DFT results

C guest atom in an interstitial hole of the asymmetric 86° (8 -9 1 5)/(4 -3 -1 -15) grain boundary of A3 (hcp) Ru, site ranked 1 of 84 from the most stable by a learned potential, 0.97 solute atoms per nm²; LAK + Landauer transport (remark: the same calculation in r2SCAN missed its lab check on pure metals' clean boundaries); increase in resistance-area product over the clean boundary: 0.011 fΩ m²; specific resistance (resistance × area): 0.833 fΩ m²; mean electron reflectivity seen from the (8 -9 1 5) grain: 54.8 %; mean electron reflectivity seen from the (4 -3 -1 -15) grain: 60.7 %; conductance per area from the Landauer formula: 0.6940 ×10¹⁵ S/m²